According to rev-vdW-DF2, the reaction O2* → 2 O* on Si-terminated HfSi(210) (axes b < c < a) (remark: it probably has a faster way to split; the saddle is mainly another motion than the bond's breaking) has a O-O distance in the transition state (breaking bond) of 1.45 Å, a magnitude of the transition state's imaginary frequency (rigid slab) of 117 cm-1, a net Bader charge on the adsorbate in the transition state of -1.18 e and a zero-point correction to the forward barrier of -0.01 eV.